{"formula": "tetragonal ordered AlP0.5Sb0.5 (110) surface", "sg": "I-42d, #122", "case": "6.2-Å-thick slab", "xc": "LDA", "E_vac − E_VBM [eV]": 5.4}
{"formula": "MgPbSSe", "sg": "P-6m2", "case": "(11-20) surface, 8.0 Å film", "xc": "SCAN+rVV10", "E_vac − E_VBM [eV]": 5.4}